First-principles data

triclinic Al5CoRh2W2 [P-1] (P-1 ordered phase) was studied in PET-OMat-S (machine-learned potential), where its shear modulus (Hill average) equals 72.87 GPa, its Young's modulus (Hill average) equals 191.2 GPa, its highest zone-centre vibration of the computed cell equals 380.4 cm⁻¹, its energy relative to the C2/m order equals 2.521 meV/atom, its Poisson's ratio (Hill average) equals 0.312 and its longitudinal speed of sound in a polycrystal equals 5.438 km/s.

Within PET-OMat-S (machine-learned potential), orthorhombic Sn2InAg4Sb [Pmm2] is found to have a shear modulus (Hill average) of 12.52 GPa, a Young's modulus (Hill average) of 35.07 GPa, a Poisson's ratio (Hill average) of 0.400, a longitudinal speed of sound in a polycrystal of 3.005 km/s, a transverse speed of sound in a polycrystal of 1.227 km/s and an elastic Debye temperature of 146.3 K.